Formula, Symmetry, Method, Result
Pd5InP, "P4/mmm, No. 123", r²SCAN, real part of the dielectric constant at a wavelength of 633 nm -5.6; ε″(633 nm) 25
Pd5TlTe, "P4/mmm, No. 123", r²SCAN, ⟨q_Bader⟩(Pd) -0.15 e; ⟨q_Bader⟩(Tl) 0.45 e; ⟨q_Bader⟩(Te) 0.28 e